hybrid DFT (HSE06) predicts that Na<sub>2</sub>Li<sub>2</sub>CaP<sub>2</sub> (R-3m) has a calculated bandgap energy of 1.89 eV.
DFT (r2SCAN) gives Ta2Nb7 (C2/m) a V/N of 18.0 Å^3/atom.
DFT (r2SCAN) gives InGeS (R-3m) (remark: doubtful: it includes the strain energy of another functional's geometry) a ΔH<sub>f</sub> of -0.48 eV atom⁻¹.
DFT-PBEsol predicts that Au2Cu2Sn (I4mm) has an incompressibility of 129 GPa.
PET-OMat-S (machine-learned potential) gives GaAl4As4Bi (I-4m2) a Voigt–Reuss–Hill shear modulus of 34.39 GPa, a modulus of elasticity (Hill average) of 85.85 GPa, a second-order elastic constant C<sub>11</sub> of 107.1 GPa, a second-order elastic constant C<sub>12</sub> of 22.29 GPa, a second-order elastic constant C<sub>13</sub> of 41.04 GPa and a second-order elastic constant C<sub>33</sub> of 88.83 GPa.
DFT-PBEsol gives Pb<sub>7</sub>S<sub>2</sub>Se<sub>2</sub>Te<sub>3</sub> (R-3m) an incompressibility of 51 GPa.
Stillinger-Weber (force field) predicts that HgZnS2 (P3m1) (remark: without LO-TO splitting) has a highest phonon wavenumber at q = 0 (without LO–TO splitting) of 450 cm^-1.
hybrid DFT (HSE06) gives KClF<sub>6</sub> (R-3) (+2.25% uniaxial strain along [11-20], other dimensions held) a calculated bandgap energy of 4.41 eV.
DFT-PBEsol predicts that GaSc<sub>4</sub>N<sub>5</sub> (Imm2) has a hole conductivity effective mass (directional harmonic mean) of 2.382 mₑ, a Voigt–Reuss–Hill shear modulus of 46.38 GPa, a modulus of elasticity (Hill average) of 126.4 GPa, a ν<sub>H</sub> of 0.362 and a polycrystalline longitudinal sound velocity of 7.420 km s⁻¹.
hybrid DFT (HSE06) gives CoPt<sub>2</sub>Pd<sub>2</sub> (I4mm) (on the lattice of CoPt2Ni2) a mean density of states in a window of roughly ±0.2 eV centred on E<sub>F</sub> of 0.549 states/eV per atom, a spin polarisation near the Fermi level of -46.24 % and a highest spin magnetic moment among all atomic sites of 2.428 Bohr magnetons.
DFT (r2SCAN) gives La2PdAl6 (P-3m1) a ρ<sub>ph</sub>(300 K) in the ab plane of 67.21 μΩ·cm, an e-ph resistivity at 300 K (I ∥ c) of 89.89 μΩ·cm, an e-ph coupling constant of 0.651 and an electronic MFP λ<sub>e</sub> (T = 300 K) of 3.086 nm.
DFT-PBEsol gives Sr<sub>2</sub>CaO<sub>2</sub>ClBr (I4mm) a second-order elastic constant C<sub>33</sub> of 81.53 GPa, a second-order elastic constant C<sub>44</sub> of 11.97 GPa, a ν<sub>H</sub> of 0.295, a polycrystalline longitudinal sound velocity of 4.713 km s⁻¹, a polycrystalline transverse sound velocity of 2.542 km s⁻¹ and a θ<sub>D</sub> from elastic constants of 308.1 K.